First-principles data

When Zn on C's site in 4H-SiC (P63mc) (4H polytype, hexagonal (h) C site, charge -1, 1 unpaired electron, no free-carrier scattering, 1e20 defects/cm³, averaged over directions) is calculated with PBEsol (partly with r²SCAN force constants) + T-matrix and Boltzmann transport (remark: the same calculation in r2SCAN missed its lab check on dopants that give free carriers; the defect's scattering is probably a little low; leaves out scattering by the defect's spin or reorientation; rough, as its electronic state depends on the k-points; sensitive to a small gap between the defect's levels), the lattice thermal conductivity at 300 K (with only the defect's force-constant change) is 122 W/(m K).